We ran HISS on NbW2S4Te2 in Cm (pressurized to 4.5 GPa) and found that its computed energy gap is 0.0 eV.
When AlAsO4 in F-43m is calculated with PBE0-1/3, the computed energy gap is 7.9 eV.